With LC-ωPBE-D3(BJ)/SMD//B3LYP-D4, we obtain for the aqueous cleavage of the Si-N bond of SiCl(OH)2-NHSiH3 (a cluster model of nitride with leftover Cl) by OH⁻ (3 additional explicit water molecules, 1 M etchant, associative mechanism) (remark: this method missed its lab check; a lower path may exist; ωB97M-V's Si-N barriers are far below those from measured etch rates) a Gibbs energy barrier at 25 °C (largest rise from the reactants or any minimum reached first) of 68.2 kJ/mol and a log10 of the Eyring rate per bond in s⁻¹ (25 °C, 1 mol/L of etchant) of 0.8. With PBEsol at r²SCAN's lattice, we obtain for a nearest-neighbor V(Hf)–H(i) pair in monoclinic HfO2 (charge -3, C1 symmetry, local vibrational mode: the 2nd highest of 2, a bend or wag of H across its bond to O) a harmonic wavenumber of 1046 cm-1. With r²SCAN+rVV10//rev-vdW-DF2, we obtain for CH3CCH2 adsorbed on Si-terminated tetragonal WSi2(112) (remark: the same calculation in rev-vdW-DF2 missed its lab check) a formation energy (against CH4(g) and H2(g)) of 2.37 eV. Calculations on the dissociation of [YF2(H2O)6]⁺ into [YF2(OH)(H2O)5] and H⁺ in aqueous solution with PBE0-D3(BJ)/SMD//B3LYP-D4 with 12 explicit outer waters (remark: the same calculation in ωB97M-V/SMD missed its lab check; the method's mean absolute error on like measurements is 2.2 log units) yield a pKa at 25 °C of 7.7. With scalar-relativistic CCSD(T), we obtain for an isolated pair of neutral Sb and Cs atoms (lowest electronic state found, relative to the separate atoms) (remark: not checked against measurements) an interaction energy (1.6 Å apart) of 37.15 eV, an interaction energy (1.8 Å apart) of 18.27 eV, an interaction energy (2 Å apart) of 8.830 eV, an interaction energy (2.2 Å apart) of 4.180 eV, an interaction energy (2.4 Å apart) of 1.922 eV and an interaction energy (2.6 Å apart) of 0.845 eV. With r²SCAN+rVV10, we obtain for F2 adsorbed on H-terminated Si(100)-(2×1) with one H per dimer atom (coverage 0.85 per nm², reacted: split into 2 × F (on Si), 1 F-F bond opened) a nonlocal dispersion term of the adsorption energy of -0.10 eV. With PBE0-D3(BJ)/SMD//B3LYP-D4 with 12 explicit outer waters, we obtain for the aqueous half-reaction [WO4]²⁻ + 2 H2O + H⁺ + e⁻ ⇌ [WO(OH)5]²⁻ (remark: the method's mean absolute error on like measurements is 0.19 V) a standard reduction potential vs SHE of -1.17 V. Calculations on Si at the Σ17 (530)[001] symmetric tilt grain boundary in bcc Mo (substituting on the most compressed Mo site, one solute atom per 0.87 nm²) with r2SCAN (remark: this method missed its lab check) yield a segregation energy from a substitutional site in bulk Mo (negative if bound) of -0.54 eV. Calculations on the cleavage of the Si–H bond in SiH(SiH3)2-H (Si cluster model) by aqueous HF2⁻ (4 additional explicit water molecules, 1 M etchant, associative mechanism) with DLPNO-CCSD(T)/CBS//B3LYP-D4 plus ωB97M-V/SMD solvation (remark: this method missed its lab check; the change with temperature is unreliable) yield a log10 of the Eyring rate per bond in s⁻¹ (80 °C, 1 mol/L of etchant) of -2.2. With ωB97M-V//ωB97X-D3(BJ), we obtain for the breakup of the free negative ion GeBr2I⁻ into GeBrI and Br⁻ fragments (remark: not checked against measurements) a dissociation energy at 0 K of 2.10 eV. Calculations on antiparallel bilayer HfSe2 sliding from AbC AcB to AbC BaC stacking (at 8 GPa vertical pressure, sites listed from the bottom up, capitals for anions) with optB86b-vdW (remark: not checked against measurements; sensitive to the choice of valence shells) yield a sliding barrier of 60.09 meV per unit cell, a sliding barrier per area of 4.991 meV/Å² and a peak interlayer shear stress of 1159 MPa. Calculations on the point defect H(i) in α-quartz SiO2 (space group P3221) (charge 0, spin 1/2, about C2 symmetry, nucleus: Si with 4 O at 1.61 to 1.62 Å, 2.47 Å from the atom with the most spin, mean of 2 alike) with DD-PBE0 on HSE06 geometries (remark: this charge is never the stable one; the isotropic part lacks core polarization) yield an isotropic ²⁹Si hyperfine coupling a of 3.96 MHz and an axial ²⁹Si hyperfine coupling b (A∥ = a + 2b) of -0.60 MHz. Calculations on an O atom (neighbours Ga at 1.82 Å (which has 3 O), Zn at 1.89 Å (4 O), Zn at 1.97 Å (4 O); 3.32 Å from the defect) at an O vacancy (charge +1; the missing O was bonded to 2 In and 1 Ga; nearest metals In at 2.0 Å, Ga at 2.0 Å, In at 2.7 Å, Ga at 2.9 Å and Zn at 3.3 Å) in InGaZnO4 in a low-density amorphous state at 5.53 g/cm³ with r2SCAN (remark: not checked against measurements; a learned potential made the glass; this form is never the stable one in HSE06) yield an isotropic ¹⁷O hyperfine coupling of -35.9 MHz, a principal ¹⁷O hyperfine value (smallest in size) of -22.8 MHz, a principal ¹⁷O hyperfine value (middle in size) of -23.4 MHz and a principal ¹⁷O hyperfine value (largest in size) of -61.6 MHz. Calculations on polar orthorhombic (Pca21) HfO2 with Sc on 6.25% of the cation sites and compensating vacancies on 1.56% of the O sites ((001) film at +3% biaxial strain, one quasi-random Hf30Sc2O63 cell) with HSE06 on r²SCAN+rVV10 geometries (remark: not checked against measurements) yield a calculated band gap (counting any defect levels) of 5.1 eV. With r2SCAN, we obtain for La7Pt3 (space group P63mc) (crystal structure from r2SCAN) a ballistic conductance per area (across the (0001) plane) of 0.261 ×10¹⁵ S/m², a ballistic conductance per area (across the (10-10) plane) of 0.201 ×10¹⁵ S/m², a ballistic conductance per area (across the (11-20) plane) of 0.205 ×10¹⁵ S/m² and a ballistic conductance per area (across the (10-11) plane) of 0.240 ×10¹⁵ S/m². With rev-vdW-DF2, we obtain for Hf on Mo's site beside a vacancy of Te in free-standing monolayer 2H-MoTe2 (remark: a lower bound, as the guest's own compounds aren't counted; not checked against measurements) a formation energy when neutral (Mo-rich, with Hf from hcp Hf) of 1.40 eV and a formation energy when neutral (Te-rich, with Hf from hcp Hf) of 1.14 eV.